| compound | space group | theory | result |
|---|---|---|---|
| ZnMnCl6 | P-31m | r²SCAN+U+rVV10 | Mn quadrupolar coupling constant CQ (absolute value) 3.41 MHz; highest zero-field quadrupole resonance frequency of the Mn nuclei 1.02 MHz; electric field gradient Vzz at Cl 17.8 ×10²¹ V/m²; electric field gradient asymmetry η at the chlorine nucleus 0.76; Cl quadrupolar coupling constant CQ (absolute value) 35.1 MHz; highest zero-field quadrupole resonance frequency of the Cl nuclei 19.2 MHz |
| monoclinic RbKTeSe4 | Cm | r²SCAN+rVV10 | K quadrupolar coupling constant CQ (absolute value) 1.31 MHz; highest zero-field quadrupole resonance frequency of the K nuclei 0.681 MHz; electric field gradient Vzz at Te -104 ×10²¹ V/m²; electric field gradient asymmetry η at the tellurium nucleus 0.04 |
| orthorhombic Ca2Ir4PtB4 | Fmmm | r2SCAN meta-GGA | B quadrupolar coupling constant CQ (absolute value) 0.829 MHz; highest zero-field quadrupole resonance frequency of the B nuclei 0.427 MHz |
| ScCu8Zn4 | I4/mmm | r2SCAN meta-GGA | Zn quadrupolar coupling constant CQ (absolute value) 8.22 MHz; highest zero-field quadrupole resonance frequency of the Zn nuclei 2.43 MHz |
| monoclinic PdPt3Zn | P21/m | r2SCAN meta-GGA | Zn quadrupolar coupling constant CQ (absolute value) 7.76 MHz; highest zero-field quadrupole resonance frequency of the Zn nuclei 2.29 MHz |
| FeNiGaAl | Pmmm | r2SCAN meta-GGA | Al quadrupolar coupling constant CQ (absolute value) 3.69 MHz; highest zero-field quadrupole resonance frequency of the Al nuclei 1.11 MHz |
| hexagonal K3Nb3Si2O13 | P-62c | r2SCAN meta-GGA | Nb quadrupolar coupling constant CQ (absolute value) 41.3 MHz; highest zero-field quadrupole resonance frequency of the Nb nuclei 6.86 MHz; electric field gradient Vzz at Si 2.11 ×10²¹ V/m²; electric field gradient asymmetry η at the silicon nucleus 0.00 |
| tetragonal Cs2Hg2GeBr4 | I4/mmm | r²SCAN+rVV10 | Ge quadrupolar coupling constant CQ (absolute value) 51.1 MHz; highest zero-field quadrupole resonance frequency of the Ge nuclei 8.51 MHz; electric field gradient Vzz at Br 17.8 ×10²¹ V/m²; electric field gradient asymmetry η at the bromine nucleus 0.01; Br quadrupolar coupling constant CQ (absolute value) 133 MHz; highest zero-field quadrupole resonance frequency of the Br nuclei 66.4 MHz |